First-principles data

DD-PBE0 on HSE06 geometries run on 4H-SiC (P6_3mc, hexagonal), beryllium–phosphorus complex (Be_Si–P_C), 4H host, Si-sublattice h site and C-sublattice k site, 0 charge state, spin-1/2, near-C1 symmetry finished: combined contribution of all beryllium atoms to the net spin magnetisation = 0.06 electrons, combined contribution of all carbon atoms to the net spin magnetisation = 0.61 electrons, combined contribution of all phosphorus atoms to the net spin magnetisation = 0.23 electrons, combined contribution of all silicon atoms to the net spin magnetisation = 0.10 electrons